Calculated properties

Task: estimate the GGA-PBEsol result for Ga₄Tl₄SeSTe₆ (space group #6).
Answer: volume 27.1 Å^3/atom

Task: estimate the WC result for Ni₃Ti (space group #194).
Answer: DOS near EF (about ±0.2 eV) 0.318 states/eV per atom

Task: estimate the GGA-PBEsol result for Fe₅Si (space group #12) (spin polarisation off).
Answer: DOS near EF (about ±0.2 eV) 1.596 states/eV per atom and energy relative to the ferromagnetically initialized state 122.4 meV per Fe atom

Task: estimate the HSE06@PBE result for NbTaN₂ (space group #44) (biaxial ε∥ = -1%, (001) plane).
Answer: computed Eg^dir 1.336 eV